Calculated properties

When AgMgLaCa [P4mm, #99] is calculated with r2SCAN, the elastic constant C11 is 51.9 GPa, the elastic constant C12 is 30.0 GPa, the elastic constant C13 is 28.9 GPa, the elastic constant C33 is 46.8 GPa, the elastic constant C44 is 24.5 GPa and the elastic constant C66 is 30.1 GPa.